Computed values

According to r²SCAN+rVV10, KSr2YPtZn3 (P-6m2, #187) has a K0 of 22 GPa.

At the r²SCAN level, a neutral antimony-site vacancy (V(Sb)) in Zr6RuSb2 (P-62m, #189) shows a change in total cell magnetization due to one vacancy of 0.00 μ_B.

According to DD-r²SCANH with spin-orbit coupling, BaSr2Nb6F20 (C2/c, #15) has a calculated energy band gap of 3.56 eV.

According to r²SCAN+rVV10, AsO2 (C2/c) has a calculated energy band gap of 2.73 eV.